DFT results

crystal	space group	case	functional	result
orthorhombic LaKSb	Imm2	-	GGA-PBEsol	density 4.772 g/cm³; mean distance to the nearest neighbour 3.297 Å; lattice constant a 4.662 Å; lattice constant b 5.110 Å; lattice constant c 17.52 Å; mean distance from Sb to its 9 nearest neighbours 3.446 Å
orthorhombic Hf$_{2}$GeSiO$_{8}$	Cmmm	-	r²SCAN	density 7.736 g/cm³; mean distance to the nearest neighbour 1.867 Å; lattice constant a 6.399 Å; lattice constant b 6.552 Å; lattice constant c 5.997 Å; mean distance from Hf to its 6 nearest neighbours 2.054 Å
monoclinic AlGaInAs$_{3}$	Pm	periodic 1/1 multilayer	GGA-PBEsol	density 4.911 g/cm³; mean distance to the nearest neighbour 2.488 Å; lattice constant a 7.129 Å; lattice constant b 4.112 Å; lattice constant c 10.06 Å; β of the conventional cell 90.11 °
orthorhombic Ga$_{2}$PAs	Pmn2$_{1}$	-	GGA-PBE	density 4.582 g/cm³; mean distance to the nearest neighbour 2.407 Å; lattice constant a 3.979 Å; lattice constant b 7.963 Å; lattice constant c 5.612 Å; mean distance from Ga to its 4 nearest neighbours 2.436 Å
cubic PbCdCs$_{2}$Cl$_{6}$	Fm$\bar{3}$m	-	GGA-PBEsol	density 4.194 g/cm³; mean distance to the nearest neighbour 2.865 Å; lattice constant a 10.81 Å; mean distance from Cl to its 2 nearest neighbours 2.703 Å
trigonal NiMnY$_{2}$O$_{6}$	P$\bar{3}$m1	periodic 2/2 multilayer	DFT-LDA	density 5.539 g/cm³; mean distance to the nearest neighbour 1.925 Å; lattice constant a 3.480 Å; lattice constant c 22.15 Å; mean distance from Mn to its 5 nearest neighbours 1.936 Å; mean distance from Ni to its 5 nearest neighbours 1.926 Å
trigonal Ga2AlInN2As2	P3m1	(2+2) SL	GGA-PBE	density 5.181 g/cm³; mean distance to the nearest neighbour 2.176 Å; lattice constant a 3.665 Å; lattice constant c 25.30 Å; mean distance from Al to its nearest neighbour 1.895 Å; mean distance from In to its nearest neighbour 2.179 Å
Ta2WCo	Fm-3m	-	GGA-PBE	density 15.79 g/cm³; mean distance to the nearest neighbour 2.744 Å; lattice constant a 6.336 Å; mean distance from W to its 8 nearest neighbours 2.744 Å